Simulation summary

LaLuNb2O8 in Cm by DFT-HSE06 (remark: doubtful: it includes the strain energy of another functional's geometry) -> energy of mixing from LaNbO4 and LuNbO4 in the Cmc21 structure 9.260 meV/atom